1. GdOH (P4/nmm, #129): r2SCAN meta-GGA CBM effective mass 0.40 m_0
2. ordered In₀.₆Ga₀.₂Al₀.₂P (Cm, #8): DFT-LDA CBM effective mass 0.08 m_0
3. LiBrF₂ (P6₃/mmc, #194): r2SCAN+D3(BJ) CBM effective mass 0.83 m_0
4. nickel tin oxide (Ni₂SnO₄) (Fd3̄m, #227): r2SCAN meta-GGA (remark: not the ground state) CBM effective mass 0.33 m_0
5. CdHgZn₄Se₂Te₄ (C2, #5): GGA-PBEsol CBM effective mass 0.05 m_0
6. calcium zirconium hydride (CaZrH₆) (Fm3̄m, #225): HSE06 hybrid DFT CBM effective mass 1.16 m_0
7. Ca₃GaAsO₃ (P6₃/mmc, #194): M11-L CBM effective mass 0.30 m_0
8. strontium lead vanadium oxide (SrPbV₂O₈) (P3̄, #147): r2SCAN meta-GGA (remark: doubtful: two programs disagree under PBEsol) CBM effective mass 5.87 m_0
9. strontium scandium oxide (Sr₃Sc₄O₉) (R3, #146): r2SCAN+D3(BJ) CBM effective mass 0.79 m_0
10. ordered SrS₀.₇₅Se₀.₂₅ (Pm3̄m, #221): r2SCAN meta-GGA CBM effective mass 0.41 m_0
11. ordered Mg₀.₄Hg₀.₂Zn₀.₄Te (R3m, #160): r2SCAN meta-GGA CBM effective mass 0.11 m_0
12. RbBrCl₂ (P6₃/mmc, #194): mTASK CBM effective mass 2.75 m_0
13. Ag2HgSiS4 (Pmn21): GGA-PBEsol CBM effective mass 0.15 m_0
14. ordered Na₀.₅Li₀.₅SnBr₃ (R3, #146): MS0 CBM effective mass 0.81 m_0
15. Sr₄O₂SBr₂ (C2/m, #12): rSCAN CBM effective mass 0.37 m_0
16. strontium platinum oxide (SrPtO₃) (Cmcm, #63): DFT-LDA CBM effective mass 1.22 m_0